Computed values

DFT-PBE gives BeTiCTe (R3m) (remark: doubtful: it includes the strain energy of another functional's geometry) an E$_{form}$ of 0.3 eV/atom. SCAN gives Rb$_{2}$Sn$_{2}$O$_{3}$ (R$\bar{3}$m, no. 166) an E$_{form}$ of -1.6 eV/atom. DFT-PBE predicts that SrSnSe$_{2}$ (R$\bar{3}$m, no. 166) has an E$_{form}$ of -1.2 eV/atom. DFT-PBE gives SnSi$_{4}$C$_{3}$Ge$_{2}$ (P3m1, no. 156) an E$_{form}$ of 0.4 eV/atom. SevenNet-l3i5 (machine-learned potential) gives WMoS$_{3}$Se (Pm, no. 6) (remark: doubtful: it includes the strain energy of another functional's geometry) an E$_{form}$ of -0.8 eV/atom. PET-OMAD-S (machine-learned potential) gives dirhodium phosphide (Rh$_{2}$P) (Fm$\bar{3}$m, no. 225) an E$_{form}$ of -0.8 eV/atom. DFT (LDA) predicts that ordered CoAl$_{0.75}$Ga$_{0.25}$ (Im$\bar{3}$m, no. 229) has an E$_{form}$ of -0.6 eV/atom. DFT-PBEsol predicts that CdMgZnO$_{3}$ (P1, no. 1) has an E$_{form}$ of -1.7 eV/atom.